{"compound": "In₂Ir₁₂Si₇", "space_group": "P6̄, No. 174", "method": "r²SCAN", "n(Si 3p) per atom summed over filled states": 2.7, "EF-referenced center of mass of the occupied Si 3p partial DOS [eV]": -5.08}
{"compound": "LaCuAs2", "space_group": "P4/nmm", "method": "r²SCAN", "density of electronic states at εF [per eV per atom]": 0.23}
{"compound": "OsYB₄", "space_group": "Pbam, No. 55", "method": "r²SCAN", "K0 [GPa]": 244}
{"compound": "Ba₈P₅At", "space_group": "I4̄, No. 82", "method": "r2SCAN+rVV10", "conduction-band effective mass [mₑ]": 0.59}
{"compound": "ScZr3Sn", "space_group": "P-1", "method": "r²SCAN", "K0 [GPa]": 92}
{"compound": "In₃Ti₃Zr₂", "space_group": "Immm, No. 71", "method": "r²SCAN", "main component Vzz of the EFG tensor at Zr [×10²¹ V/m²]": 1.27, "ηQ(Zr)": 0.36, "absolute value of the nuclear quadrupole coupling constant of zirconium [MHz]": 5.40, "highest NQR transition frequency for Zr [MHz]": 1.58}
{"compound": "YGdAsI₂", "space_group": "P3m1, No. 156", "method": "r2SCAN+rVV10", "E_form [eV atom⁻¹]": -1.71}
{"compound": "ScPdRbCl₆", "space_group": "P312, No. 149", "method": "r2SCAN+rVV10", "conduction-band effective mass [mₑ]": 11.00}
{"compound": "RhNi₂Mg₃", "space_group": "P3̄m1, No. 164", "method": "r²SCAN", "remark": "metallic, and in good metals electrons carry most of the heat", "bulk/shear modulus ratio": 1.72, "compressional wave velocity [km s⁻¹]": 5.78, "shear sound velocity [km s⁻¹]": 3.30, "mean acoustic wave velocity [km s⁻¹]": 3.67, "characteristic Debye temperature Θ [K]": 453, "glass limit of κ_lat [W/mK]": 1.2}
{"compound": "La₂Sc₂CBi₂", "space_group": "I4/mmm, No. 139", "method": "r2SCAN+rVV10", "absolute value of the nuclear quadrupole coupling constant of bismuth [MHz]": 84.0, "highest NQR transition frequency for Bi [MHz]": 14.0}
{"compound": "TiMn₃P₆Te₂O₂₄", "space_group": "R3, No. 146", "method": "HSE", "theoretical bandgap [eV]": 2.85}
{"compound": "Ga₈Co₂Pr", "space_group": "Pbam, No. 55", "method": "r²SCAN", "E_form [eV atom⁻¹]": -0.34}
{"compound": "CsTl3Br4", "space_group": "Cmmm", "method": "r2SCAN+rVV10 shifted to the HSE06 gap", "long-wavelength refractive index": 2.02, "high-frequency dielectric constant": 4.09, "real part of the complex refractive index at 589 nm": 2.11, "birefringence in the long-wavelength limit": 0.006, "589 nm birefringence": 0.007, "Abbe value": 15}
{"compound": "Ba2V2Te2O11", "space_group": "P21/m", "method": "r²SCAN", "n(Te 5p) per atom summed over filled states": 1.8, "centre of gravity of the occupied Te 5p states with respect to the top of the valence band [eV]": -4.14, "n(O 2p) per atom summed over filled states": 4.9, "centre of gravity of the occupied O 2p states with respect to the top of the valence band [eV]": -2.17}
{"compound": "Ga₄Ba₃", "space_group": "Immm, No. 71", "method": "r²SCAN", "maximum ρλ over the transport axes [×10⁻¹⁶ Ω m²]": 163, "transport spin polarisation [%]": 4}
{"compound": "Ni(NH3)2Br2", "space_group": "C2/m", "method": "HSE", "largest absolute integrated magnetization in any Ni atomic sphere [μ_B]": 1.63}